DFT results

formula, space group, case, method, remark, result
β-TiBr3, P63/mcm, at 1 GPa, rVV10, "doubtful: the k-mesh, or the interpolation on it, may be too coarse", N(E) within ~0.2 eV of E_F 0.950 states/eV per atom; spin polarization ratio near the Fermi energy 50.88 %; maximum local spin moment 0.133 Bohr magnetons
NiAs-type scandium monotelluride, P63/mmc, -1% [1-100] uniaxial strain, LAK, -, N(E) within ~0.2 eV of E_F 0.749 states/eV per atom; average Fermi velocity 3.166 10⁵ m/s
V2Ru, I4/mmm, -, DFT-r2SCAN, -, N(E) within ~0.2 eV of E_F 0.697 states/eV per atom; average Fermi velocity 4.279 10⁵ m/s; Voigt–Reuss–Hill shear modulus 112.1 GPa; Hill-averaged Young's modulus 293.1 GPa; elastic stiffness coefficient c11 432.1 GPa; elastic stiffness coefficient c12 177.1 GPa
YTiNb2Ge2, P4mm, on the lattice of YScNb2Ge2, LDA (VWN), -, N(E) within ~0.2 eV of E_F 0.905 states/eV per atom
TaNbC, Fmmm, -, DFT-PBEsol, -, N(E) within ~0.2 eV of E_F 0.459 states/eV per atom; Voigt–Reuss–Hill shear modulus 139.5 GPa; Hill-averaged Young's modulus 358.3 GPa; Hill-averaged Poisson ratio 0.284; polycrystalline longitudinal elastic wave velocity v_l 6.098 km/s; transverse acoustic velocity v_T in polycrystalline form 3.348 km/s
TaW2Ru2, I4/mmm, -, BEEF-vdW, -, N(E) within ~0.2 eV of E_F 1.160 states/eV per atom
LaSc2In3, P4/mmm, on the lattice of LaY2In3, DFT (LDA), -, N(E) within ~0.2 eV of E_F 0.745 states/eV per atom
ZrHfN2, P-6m2, -, DFT-PBEsol, -, N(E) within ~0.2 eV of E_F 0.260 states/eV per atom; Voigt–Reuss–Hill shear modulus 165.0 GPa; Hill-averaged Young's modulus 412.6 GPa; elastic stiffness coefficient c11 529.5 GPa; elastic stiffness coefficient c12 153.3 GPa; elastic stiffness coefficient c13 136.7 GPa
HfPd3Zn2, P4/mmm, keeping the NbPd3Zn2 lattice, DFT-HSE06, -, N(E) within ~0.2 eV of E_F 0.312 states/eV per atom
Sn3S3Se2Te, P3m1, -, DFT (LDA), -, N(E) within ~0.2 eV of E_F 0.212 states/eV per atom
CaLaS2, P4/mmm, -, DFT-r2SCAN, -, N(E) within ~0.2 eV of E_F 0.305 states/eV per atom; average Fermi velocity 7.357 10⁵ m/s; Voigt–Reuss–Hill shear modulus 43.30 GPa; Hill-averaged Young's modulus 108.5 GPa; elastic stiffness coefficient c11 126.2 GPa; elastic stiffness coefficient c12 71.22 GPa
VSnSSe3, Cm, -, r2SCAN+D3(BJ), -, N(E) within ~0.2 eV of E_F 0.273 states/eV per atom; spin polarization ratio near the Fermi energy 56.85 %; maximum local spin moment 1.310 Bohr magnetons
Mo3Cu, Pm-3n, -, LDA+SOC, -, N(E) within ~0.2 eV of E_F 0.774 states/eV per atom
Rh2CuAl5, Pm, -, DFT-HSE06, -, N(E) within ~0.2 eV of E_F 0.213 states/eV per atom
Ba2SnGe, Amm2, "biaxially strained by +2.25% in the (001) plane, cell otherwise fixed", HSEsol, -, N(E) within ~0.2 eV of E_F 0.261 states/eV per atom; average Fermi velocity 3.112 10⁵ m/s; total energy per atom referenced to zero strain 8.648 meV atom⁻¹; mean biaxial stress (tension positive) 1.639 GPa
LaCu2Zn2, I4/mmm, "(110) biaxial strain, ε = +1%", DFT-PBEsol, -, N(E) within ~0.2 eV of E_F 0.644 states/eV per atom; total energy per atom referenced to zero strain 0.540 meV atom⁻¹; mean biaxial stress (tension positive) 0.521 GPa